{"formula": "monoclinic HfO2", "sg": "P21/c", "case": "Si on Hf's site, charge -2, no free-carrier scattering, 1e20 defects/cm³, averaged over directions", "xc": "r2SCAN + T-matrix and Boltzmann transport", "remark": "this method missed its lab check on dopants that give free carriers; the defect's scattering is probably a little low; the host's anharmonic force constants fit less well than usual", "phonon heat conductivity at a temperature of 200 K [W/m-K]": 15.5, "phonon heat conductivity at a temperature of 400 K [W/m-K]": 8.19, "phonon heat conductivity at a temperature of 600 K [W/m-K]": 5.76}